First-principles data

Crystal	Symmetry	System	Method	Remark	Result
ordered BaTe₀.₇₅Se₀.₂₅	Im-3m	-	PET-OMAD-S (machine-learned potential)	-	cell volume per atom 35 Å³/atom
InMoF₆	R-3	niobium replacing molybdenum, 1 out of 4	DFT (r2SCAN)	-	calculated energy gap between occupied and unoccupied states 0.670 eV
AuCu5Sn5Bi	P1	neutral Au interstitial, 24-atom cell, from the pure elements	MACE-MPA-0 (machine-learned potential)	-	E_form 0.4 eV
Zn₃Zr	P6₃/mmc	tungsten replacing zirconium, 1 out of 6	hybrid DFT (HSE06)	doubtful: it includes the strain energy of another functional's geometry	substitution energy E_sub 2.7 eV